DFT results

Within PBE+D3(BJ), Al4B4P5N3 in Imm2, #44 is found to have a ⟨dNN⟩ for P of 2.071 angstrom.